Simulation summary

rhombohedral NiHfSi [R-3m, No. 166] by MACE-MPA-0 (machine-learned potential) (remark: doubtful: the cell is unstable against strain in DFT) => elastic constant C11 230.2 GPa, elastic constant C12 101.3 GPa, elastic constant C13 115.8 GPa, elastic constant C33 187.2 GPa, elastic constant C44 -504.7 GPa
cubic AlAuTi [F-43m, No. 216] by EAM (force field) => elastic constant C11 79.38 GPa, elastic constant C12 86.86 GPa, elastic constant C44 -12.34 GPa
TaAu5 [P4/mmm] by EAM (force field) (remark: doubtful: it relaxed to a cell whose proportions differ from the given one's by over 8%) => elastic constant C11 232.3 GPa, elastic constant C12 99.74 GPa, elastic constant C13 141.2 GPa, elastic constant C33 170.9 GPa, elastic constant C44 35.00 GPa
tetragonal AgBSe2 [I-42d, No. 122] by DFT-PBEsol (remark: doubtful: the cell is unstable against strain in DFT) => elastic constant C11 125.6 GPa, elastic constant C12 75.37 GPa, elastic constant C13 71.79 GPa, elastic constant C33 90.22 GPa, elastic constant C44 -21.71 GPa
La4ZnAl2 [R-3m] by PET-OMAD-S (machine-learned potential) => elastic constant C11 48.13 GPa, elastic constant C12 49.56 GPa, elastic constant C13 26.34 GPa, elastic constant C33 67.26 GPa, elastic constant C44 -2.62 GPa
trigonal AgLaCs2I6 [P-3m1, No. 164] by MACE-MPA-0 (machine-learned potential) => elastic constant C11 17.27 GPa, elastic constant C12 8.12 GPa, elastic constant C13 4.86 GPa, elastic constant C33 21.99 GPa, elastic constant C44 -0.72 GPa
tetragonal In4Rh5Zr [P4/mmm, No. 123] by DFT-PBEsol (remark: doubtful: the cell is unstable against strain in DFT) => elastic constant C11 168.9 GPa, elastic constant C12 225.8 GPa, elastic constant C13 130.2 GPa, elastic constant C33 262.0 GPa, elastic constant C44 77.47 GPa
ZrTaSi [P4/nmm] by DFT-PBEsol => elastic constant C11 207.7 GPa, elastic constant C12 210.3 GPa, elastic constant C13 82.06 GPa, elastic constant C33 352.5 GPa, elastic constant C44 93.01 GPa
GdNiO3 [R-3c] by PET-OMat-S (machine-learned potential) => elastic constant C11 144.7 GPa, elastic constant C12 233.7 GPa, elastic constant C13 95.18 GPa, elastic constant C33 244.8 GPa, elastic constant C44 71.92 GPa
rhombohedral RbCl3 [R-3m, No. 166] by PBEsol+D3 => elastic constant C11 12.13 GPa, elastic constant C12 9.55 GPa, elastic constant C13 8.38 GPa, elastic constant C33 13.89 GPa, elastic constant C44 -1.63 GPa
LuSbO4 [P4/nbm] by DFT-PBEsol (remark: doubtful: the cell is unstable against strain in DFT) => elastic constant C11 262.0 GPa, elastic constant C12 82.91 GPa, elastic constant C13 113.3 GPa, elastic constant C33 350.6 GPa, elastic constant C44 -124.2 GPa
trigonal Al2Cu3Pd4 [P-3m1, No. 164] by EAM (force field) => elastic constant C11 157.7 GPa, elastic constant C12 92.99 GPa, elastic constant C13 69.44 GPa, elastic constant C33 187.6 GPa, elastic constant C44 7.88 GPa
VIrCuGa [F-43m] by PET-OMat-S (machine-learned potential) (remark: doubtful: the cell is unstable against strain in DFT) => elastic constant C11 189.3 GPa, elastic constant C12 193.6 GPa, elastic constant C44 86.35 GPa
tetragonal V2TaGe2 [P4/mbm, No. 127] by PET-OMAD-S (machine-learned potential) => elastic constant C11 131.5 GPa, elastic constant C12 315.2 GPa, elastic constant C13 114.7 GPa, elastic constant C33 250.6 GPa, elastic constant C44 88.41 GPa, highest zone-centre vibration of the computed cell 314.4 cm⁻¹
CoNi3 [R-3m] by DFT-r2SCAN (remark: doubtful: a label or description may not fit the structure that was computed) => elastic constant C11 320.0 GPa, elastic constant C12 184.7 GPa, elastic constant C13 103.7 GPa, elastic constant C33 374.3 GPa, elastic constant C44 -7.83 GPa
tetragonal AlCuAg [I4mm, No. 107] by EAM (force field) (remark: doubtful: it relaxed to a cell whose proportions differ from the given one's by over 8%) => elastic constant C11 81.48 GPa, elastic constant C12 103.2 GPa, elastic constant C13 94.01 GPa, elastic constant C33 147.1 GPa, elastic constant C44 36.99 GPa
cubic SnAgSb [F-43m, No. 216] by MACE-MPA-0 (machine-learned potential) => elastic constant C11 68.30 GPa, elastic constant C12 44.43 GPa, elastic constant C44 0.30 GPa
cubic NiCu3Te4 [P-43m, No. 215] by DFT-HSE06 (remark: doubtful: the k-mesh, or the interpolation on it, may be too coarse) => elastic constant C11 38.38 GPa, elastic constant C12 18.42 GPa, elastic constant C44 -97.93 GPa
tetragonal CuPtSc [I4mm, No. 107] by SevenNet-l3i5 (machine-learned potential) => elastic constant C11 99.03 GPa, elastic constant C12 101.7 GPa, elastic constant C13 100.9 GPa, elastic constant C33 231.1 GPa, elastic constant C44 33.62 GPa